Formula  Method  Remark  Reacting Pt-F bond length in reactant 1 [angstrom]  Mayer bond order in reactant 1 of the Pt–F bond involved in the reaction  Hirshfeld charge of Pt in the first reactant [e]
reaction of PtHF₅ with H₂ to form PtH₂F₄ and HF in the gas phase  ωB97X-D3(BJ)  a species has a lower, rearranged form  1.86  0.86  0.90